Calculated properties

According to r²SCAN+rVV10, the reaction H(surface) + HBr(g) → Br(surface) + H2(g) on mixed H/Br-terminated Ge(100)-(2×1), made from the one-H-per-dimer-atom surface by replacing 4.7 H per nm² with Br (1.28 nm² surface cell) (remark: this method missed its lab check on metals) has a coverage-averaged reaction energy, 0 → this coverage of -0.83 eV and an avg. reaction energy, initial coverage 3.1 nm⁻², final coverage as stated of -0.76 eV.